r²SCAN+DMFT at 600 K with a fixed double counting gives Zn2V4O9 in P-1 (double counting: fixed, kelvin: 600) a smaller of the magnetic-ion shares of the valence and conduction band edge states in DMFT, taken as 0 when no gap exists or a wide band sets it of 0.00 %.
r²SCAN gives orthorhombic Al2La3 in Immm a shear elastic modulus of 27 GPa and a Young's modulus E of 67 GPa.
G0W0 from r²SCAN gives FeCrTeO6 in P42nm (start: r²SCAN) a G0W0 quasiparticle band gap (r2SCAN starting point) of 2.22 eV, a G0W0/r2SCAN lowest spin-allowed direct bandgap of 2.22 eV, an exchange splitting of the conduction band minimum from G0W0 on top of r2SCAN of 0.83 eV and a quasiparticle spin splitting of the VB edge in r²SCAN-based G_0W_0 of 0.78 eV.
r²SCANh gives hexagonal DyO3H3 (remark: 4f levels left out) a calculated Eg (direct) of 5.27 eV and a calculated band gap in the presence of spin-orbit coupling of 5.26 eV.
r²SCAN+D4 gives SmBiTe3 in R3m (remark: 4f moments left out) a magnetic moment per atom of 0.00 Bohr magnetons per atom.
r²SCAN with the gap of HSE06, with independent particles gives hexagonal Sn6SiO8 in P63mc a largest principal refractive index at 633 nm of 2.42.
vdW-DF3-opt2 predicts that orthorhombic ZrSe5 in Cmcm has a ΔEf of -0.71 eV/atom.
HSE06+D3 gives orthorhombic Ag2GeS3 in Cmc21 a magnetic moment per atom of 0.00 Bohr magnetons per atom.
PBEsol gives trigonal Rh3Ba2 in P-3m1 a magnetic moment per atom of 0.00 Bohr magnetons per atom.
HSE06+D3 predicts that rhombohedral ScBiTe3 in R3m has a calculated bandgap energy of 0.74 eV.
r²SCAN gives cubic TcWTi2 in Fm-3m a ΔEf of -0.15 eV/atom.
r²SCAN+U predicts that tetragonal CrSbO4 in I41md has a calculated Eg (direct) of 2.12 eV.
r²SCAN, with independent particles gives tetragonal Hg3CuSe4 in I-42m (gap: HSE06) a thickness giving an optical density (OD) of 3 at a wavelength of 193 nm of 80 nm, a n (film, λ = 193 nm) of 1.95 and a film k at 193 nm of 1.33.
r²SCAN gives Ruddlesden-Popper Fe2Sr3O7 a ΔEf of -2.44 eV/atom.
a learned potential, harmonic, on a structure that the potential relaxed and DFT didn't predicts that tetragonal ordered InAs0.5P0.5 in P-4m2 (element: In) has a MLIP-predicted lowest ω_opt(Γ) (< 0 if imaginary) of 61 cm⁻¹, a maximum phonon frequency at Γ from a machine-learned interatomic potential (no NAC) of 312 cm⁻¹, a lowest cell-doubling zone-boundary phonon frequency (MLIP, imaginary modes shown as negative) of 45 cm⁻¹, a largest imaginary phonon frequency from a machine-learning potential (given as negative, 0 if none) of 0 cm⁻¹, a maximum phonon frequency (machine-learning potential) of 336 cm⁻¹ and an average phonon frequency from a machine-learning interatomic potential of 181 cm⁻¹.
GW (G0W0 from r²SCAN) gives α-AlNaO2 a calculated bandgap energy of 8.52 eV.